| formula | space group | method | largest altermagnetic band splitting [eV] | average altermagnetic spin splitting [eV] | energy gain of the most stable altermagnetic configuration over the lowest non-altermagnetic one [meV per magnetic atom] |
|---|---|---|---|---|---|
| Na<sub>3</sub>CuMn<sub>2</sub>Te<sub>4</sub> | Cm | DFT-r2SCAN | 0.25 | 0.040 | 0.8 |
| ZnNi<sub>2</sub>O<sub>4</sub> | Imma | r²SCAN+U | 0.49 | 0.033 | 24.9 |
| KNiPO<sub>4</sub> | Pna2<sub>1</sub> | r²SCAN+U | 0.13 | 0.014 | 0.8 |
| Fe<sub>2</sub>ClF<sub>5</sub> | Imm2 | r²SCAN+U | 0.56 | 0.081 | 35.9 |